We ran r2SCAN on Pt₆ZnGa₈ in R3̄, No. 148 and found that its CIELAB lightness L* is 75, its a* (CIELAB colour) is -4, its color parameter b* is -3 and its CIE 1976 a,b chroma is 5.